Calculated properties

A surface Rh atom (bonded to H and 9 Rh, and to C and B of the adsorbate; 0.1 Å above the adsorbate-free surface's top heavy atom; one of 3 alike) beside intact adsorbed BMe3 on bare Rh(111) (coverage 1.01 per nm²) was studied in RPBE ΔSCF on r2SCAN+rVV10 geometries (remark: its lab check passed, but had no case like this), where its core-level Rh 3d5/2 binding energy (from the Fermi level, calibrated to one measured line) equals 307.01 eV and its core-level Rh 3d5/2 binding-energy shift (relative to the substrate's own line) equals -0.21 eV.